Calculated properties

Compound; Symmetry; Method; Mixing energy relative to Fe3Ga and Fe3Al in the Fm-3m structure [meV atom⁻¹]; νH; Longitudinal sound speed in the polycrystalline material [km/s]; Isotropic aggregate VS [km/s]; Debye temperature from elastic constants [K]
Fe9AlGa2; Immm; GGA-PBEsol; -1.515; 0.326; 6.121; 3.111; 461.6